DFT-LDA gives Ge3Si2C [Imm2] (-1.5% uniaxial deformation along [001]) a maximum first-shell bond length around carbon of 1.870 Å and a mean transverse normal strain of 0.455 %.

DFT (PBE) predicts that SiCO4 [C2221] (at p = 10 GPa) has a maximum first-shell bond length around carbon of 1.385 Å and a ΔV/V0 of -12.75 %.

r2SCAN meta-GGA gives Ti4Nb2C3N3 [Pm] ((001) biaxial strain, ε = -0.8%) a maximum first-shell bond length around carbon of 2.172 Å and a (001) out-of-plane strain of 0.551 %.

DFT (PBE) predicts that Si2CSn [Pmm2] (at p = 12 GPa) has a maximum first-shell bond length around carbon of 1.867 Å and a ΔV/V0 of -9.579 %.

r2SCAN meta-GGA gives Ta2W2CN3 [Imm2] (+1.2% uniaxial deformation along [100]) a maximum first-shell bond length around carbon of 2.228 Å and a mean transverse normal strain of -0.233 %.

DFT (PBE) predicts that HfZrNb3CN4 [Imm2] ((001) biaxial strain, ε = -2%) has a maximum first-shell bond length around carbon of 2.265 Å and a (001) out-of-plane strain of 2.213 %.

DFT (PBEsol) predicts that VCrB7C [Pm] ((001) biaxial strain, ε = +0.75%) has a maximum first-shell bond length around carbon of 1.790 Å and a (001) out-of-plane strain of -0.147 %.

r²SCAN+rVV10 gives Si7C9 [Pmm2] (at p = 1 GPa) a maximum first-shell bond length around carbon of 1.714 Å and a ΔV/V0 of -2.523 %.